First-principles data

formula, system, method, remark, result
"Si(100)-(2×1), with one NH2 and one H on each dimer, and every NH2 on the same side of the row", "etch step (*Si)2(*SiH)Si(NH2) + HF(g) + HF(g) → (*Si)2SiF(NH2) + *SiH2 + HF(g) (HF breaking the Si-Si dimer bond, with a second HF as the proton's relay), 1.18 nm² cell", transition-state theory on RPBE//r2SCAN+rVV10, r2SCAN+rVV10 missed its lab check on barriers; a higher saddle may lie on the way; the relay never takes the proton, log10 of the elementary-step rate constant in s⁻¹ from the adsorbed state at T = 25 °C -14.2; log10 of the elementary-step rate constant in s⁻¹ from the adsorbed state at T = 250 °C -1.8; log10 of the elementary-step rate constant in s⁻¹ from the adsorbed state at T = 600 °C 4.9
"fluorinated bixbyite In2O3(111), with 3.4 F per nm²", "ligand transfer F* + HI → I* + HF, which hands I to a top In atom (originally bonded to 3 O and 3 F), 1.78 nm² cell", transition-state theory on ωB97M-V//r2SCAN+rVV10, r2SCAN+rVV10 missed its lab check on barriers; the reagent may bind far more strongly at the surface's O, "log10 k_ads→TS (s⁻¹) at 150 °C, adsorbed state as reactant 4.1; log10 k_ads→TS (s⁻¹) at 250 °C, adsorbed state as reactant 5.6; log10 k_ads→TS (s⁻¹) at 350 °C, adsorbed state as reactant 6.6"
otherwise bare Si(001)-2×1 with one C atom in the nearest like top site that isn't bonded to the site, "reaction SiH3* → SiH2* + H* (decomposition of an adsorbed fragment; the group's H moves to a surface Si atom that is three or more bonds from its site) at the two atoms of one dimer (Si-SiH3 and Si-H), 2.36 nm² supercell", transition-state theory on HSE06-D3(BJ)//r2SCAN+rVV10, r2SCAN+rVV10 missed its lab check on barriers; a bare dimer is flat rather than buckled in some state; a lower path may exist; a spin crossing wasn't calculated; a structure isn't fully relaxed; its electronic state is in doubt, base-10 logarithm of the barrier-crossing rate constant in s⁻¹ at 400 °C 5.6; base-10 logarithm of the barrier-crossing rate constant in s⁻¹ at 600 °C 7.3; base-10 logarithm of the barrier-crossing rate constant in s⁻¹ at 800 °C 8.3; base-10 logarithm of the barrier-crossing rate constant in s⁻¹ at 1000 °C 9.0
clean Si(001)-(2×1) surface, "reaction PH3(g) → PH2* + H* (dissociative adsorption) at neighbouring atoms of two dimers in one row (bare Ge and bare Ge), 2.36 nm² supercell", transition-state theory on rev-vdW-DF2//r2SCAN+rVV10, "r2SCAN+rVV10 missed its lab check on barriers; a state with two lone dangling bonds may have a lower, spin-polarized form; the adsorbed state is at another site", log10 k_ads→TS (k in s⁻¹) at 400 °C 6.6; log10 k_ads→TS (k in s⁻¹) at 600 °C 8.0; log10 k_ads→TS (k in s⁻¹) at 800 °C 8.8; log10 k_ads→TS (k in s⁻¹) at 1000 °C 9.4
clean (0001) surface of Co, "reaction WF5* → WF4* + F* (further dissociation; following WF6 → WF5* + F*; the grafted W is bonded to five Co of the surface), 0.84 nm² supercell", transition-state theory on rev-vdW-DF2//r2SCAN+rVV10, not checked against measurements, base-10 logarithm of the barrier-crossing rate constant in s⁻¹ at 100 °C 11.5; base-10 logarithm of the barrier-crossing rate constant in s⁻¹ at 200 °C 11.8; base-10 logarithm of the barrier-crossing rate constant in s⁻¹ at 300 °C 12.0; base-10 logarithm of the barrier-crossing rate constant in s⁻¹ at 400 °C 12.2
"Ge(100)-(2×1) saturated with coadsorbed OH and H (one of each per dimer, OH in a same-side arrangement along the row)", "etch step (*Ge)2(*GeH)Ge(OH) + HCl(g) → (*Ge)(*GeH)GeCl(OH) + *GeH (HCl breaking the Ge-Ge back bond), at the Ge initially bonded to O at 1.80 Å and to Ge at 2.44, 2.45 and 2.52 Å, breaking its 2.45 Å bond, 1.28 nm² cell", transition-state theory on r2SCAN+rVV10, this method missed its lab check on barriers; a higher saddle may lie on the way; a lower path may exist; a proton is already shared or passed in the adsorbed state; the saddle covers only a later part of the step, log10 of the elementary-step rate constant in s⁻¹ from the adsorbed state at T = 25 °C -20.4; log10 of the elementary-step rate constant in s⁻¹ from the adsorbed state at T = 250 °C -5.7; log10 of the elementary-step rate constant in s⁻¹ from the adsorbed state at T = 600 °C 2.2
β-Si3N4(0001) with 6.0 NH2 and 6.0 NH per nm², "reaction Ta-N-H* + BCl3 → Ta-N-BCl2* + HCl (next cycle's ligand exchange; following N-H* + TaCl5 → N-TaCl4* + HCl and then N-TaCl4* + NH3 → N-TaCl3(NH2)* + HCl and then N-TaCl3(NH2)* + NH3 → N-TaCl2(NH2)2* + HCl and then N-TaCl2(NH2)2* + NH3 → N-TaCl(NH2)3* + HCl and then N-TaCl(NH2)3* + NH3 → N-Ta(NH2)4* + HCl; the grafted Ta is bonded to one NH of the surface), 1.50 nm² cell", transition-state theory on HSE06-D3(BJ)//r2SCAN+rVV10 with a ωB97M-V cluster correction, r2SCAN+rVV10 missed its lab check on barriers; the products lie above the transition state, "log10 surface reaction rate constant (s⁻¹, from the adsorbed state, 100 °C) -0.9; log10 surface reaction rate constant (s⁻¹, from the adsorbed state, 200 °C) 2.0; log10 surface reaction rate constant (s⁻¹, from the adsorbed state, 300 °C) 3.8; log10 surface reaction rate constant (s⁻¹, from the adsorbed state, 400 °C) 5.1"
amorphous SiO2 with 1.4 free OH per nm², "etch step (*O)3Si(OH) + HCl(g) → (*O)3SiCl + H2O(g) (HCl replacing OH), at the Si that starts bonded to O at 1.62, O at 1.64, O at 1.64 and O at 1.66 Å, whose 1.62 Å bond breaks, 1.45 nm² cell", transition-state theory on rev-vdW-DF2//r2SCAN+rVV10, "r2SCAN+rVV10 missed its lab check on barriers; one patch of a glass that a learned potential made; one site of one small amorphous model; other bonds change too; the surface is metastable, as it has a lower form", log10 of the elementary-step rate constant in s⁻¹ from the adsorbed state at T = 25 °C -9.1; log10 of the elementary-step rate constant in s⁻¹ from the adsorbed state at T = 250 °C -0.1; log10 of the elementary-step rate constant in s⁻¹ from the adsorbed state at T = 600 °C 4.7
otherwise adsorbate-free GaN(10-10) surface, "reaction SiH3* → SiH2* + H* (decomposition of an adsorbed fragment; the group's H moves to a surface Ga atom that is three or more bonds from its site, and its Si atom bonds to a surface N atom that is two bonds from its site) at two bonded surface atoms (Ga-H and N-SiH3), 1.32 nm² supercell", transition-state theory on rev-vdW-DF2//r2SCAN+rVV10, r2SCAN+rVV10 missed its lab check on barriers, base-10 logarithm of the barrier-crossing rate constant in s⁻¹ at 700 °C 6.4; base-10 logarithm of the barrier-crossing rate constant in s⁻¹ at 900 °C 7.4; base-10 logarithm of the barrier-crossing rate constant in s⁻¹ at 1100 °C 8.1
otherwise H-passivated C(111) diamond surface, "reaction B(CH3)3(g) → B(CH3)2* + CH3* (dissociative adsorption) at two neighbouring top atoms (bare C and bare C), 0.88 nm² supercell", transition-state theory on HSE06-D3(BJ)//r2SCAN+rVV10, r2SCAN+rVV10 missed its lab check on barriers; a spin crossing wasn't calculated, log10 k_ads→TS (k in s⁻¹) at 700 °C 11.6; log10 k_ads→TS (k in s⁻¹) at 900 °C 11.9; log10 k_ads→TS (k in s⁻¹) at 1100 °C 12.2
amorphous Al2O3 with 7.2 OH per nm², "reaction O-H* + TiCl4 → O-TiCl3* + HCl (first ligand exchange), 1.11 nm² cell", transition-state theory on r2SCAN+rVV10, this method missed its lab check on barriers; a lower path may exist; one patch of a glass that a learned potential made; other bonds change too, log10 k_ads→TS (k in s⁻¹) at 100 °C 5.6; log10 k_ads→TS (k in s⁻¹) at 200 °C 7.2; log10 k_ads→TS (k in s⁻¹) at 300 °C 8.3; log10 k_ads→TS (k in s⁻¹) at 400 °C 9.0
otherwise chlorine-terminated Ge(001) 2x1 surface, "reaction Cl* + H* → HCl(g) (recombinative desorption) at the two atoms of one dimer (Ge-Cl and Sn-H), 2.56 nm² supercell", transition-state theory on rev-vdW-DF2//r2SCAN+rVV10, r2SCAN+rVV10 missed its lab check on barriers, base-10 logarithm of the barrier-crossing rate constant in s⁻¹ at 300 °C 3.6; base-10 logarithm of the barrier-crossing rate constant in s⁻¹ at 400 °C 5.0; base-10 logarithm of the barrier-crossing rate constant in s⁻¹ at 500 °C 6.0
hydroxyl-covered β-Ga2O3(010) surface bearing 5.8 terminal and 5.8 bridging OH groups nm⁻², "reaction O-H* + GaBr3 → O-GaBr2* + HBr (first ligand exchange), 1.37 nm² supercell", transition-state theory on rev-vdW-DF2//r2SCAN+rVV10, r2SCAN+rVV10 missed its lab check on barriers; a lower path may exist; the products lie above the transition state; the saddle may be that of another motion; this method's largest rise lies between other states, "log10 k (s⁻¹) for barrier crossing starting from an intermediate, 100 °C 4.1; log10 k (s⁻¹) for barrier crossing starting from an intermediate, 200 °C 6.2; log10 k (s⁻¹) for barrier crossing starting from an intermediate, 300 °C 7.6; log10 k (s⁻¹) for barrier crossing starting from an intermediate, 400 °C 8.6"
"hydroxylated bixbyite Y2O3(111), with 3.1 bridging OH per nm²", "etch step *Y + *OH + HF(g) + H2O(g) → *Y-F + H2O(g) + H2O(g) (HF turning OH into H2O, with H2O as the proton's relay), 1.94 nm² supercell", transition-state theory on HSE06-D3(BJ)//r2SCAN+rVV10, not checked against measurements; a lower path may exist; the products lie above the transition state, "log10 k_ads→TS (s⁻¹) at 25 °C, adsorbed state as reactant 4.5; log10 k_ads→TS (s⁻¹) at 250 °C, adsorbed state as reactant 8.0; log10 k_ads→TS (s⁻¹) at 600 °C, adsorbed state as reactant 9.9"
AlN(10-10) with every surface Al capped by one NH2 and every surface N by one H, "reaction N-AlMe2* + NH2 → N-AlMe(CH2)* + NH3 (hydrogen abstraction by a radical; following N-H* + AlMe3 → N-AlMe2* + CH4; the grafted Al is bonded to one N and one NH2 of the surface), cell area 0.93 nm²", transition-state theory on r2SCAN+rVV10, not checked against measurements, "log10 surface reaction rate constant (s⁻¹, from the adsorbed state, 400 °C) 11.0"
"fluorinated wurtzite ZnO(10-10), with 11.9 F per nm²", "ligand transfer F* + SiI(CH3)3 → I* + SiF(CH3)3, which hands I to a top Zn atom (originally bonded to 4 F and 1 O), 1.34 nm² cell", transition-state theory on HSE06-D3(BJ)//r2SCAN+rVV10, "r2SCAN+rVV10 missed its lab check on barriers; a higher saddle may lie on the way; the surface is metastable, as it has a lower form", "log10 k_ads→TS (s⁻¹) at 150 °C, adsorbed state as reactant 8.4; log10 k_ads→TS (s⁻¹) at 250 °C, adsorbed state as reactant 9.3; log10 k_ads→TS (s⁻¹) at 350 °C, adsorbed state as reactant 9.8"